Calculated properties

[GGA-PBEsol] AlGaNP in P1, +2.25% uniaxial strain along [100], other dimensions held (remark: without LO-TO splitting): highest-frequency Γ mode without LO–TO splitting = 648 cm^-1
[PET-MAD-S 1.6 (machine-learned potential)] BaSrCdMoO6 in F-43m (remark: without LO-TO splitting): highest-frequency Γ mode without LO–TO splitting = 835 cm^-1